Calculated properties

crystal; space group; functional; remark; formation enthalpy [eV atom⁻¹]
In5AlP4As2; P3m1; AM05; doubtful: it includes the strain energy of another functional's geometry; -0.2